DFT results

crystal  symmetry  case  functional  remark  total spin moment per cell [μB]
ZrNbMn2  Fm-3m  tungsten incorporated on the niobium sublattice, 1 out of 8  r2SCAN+rVV10  doubtful  3.317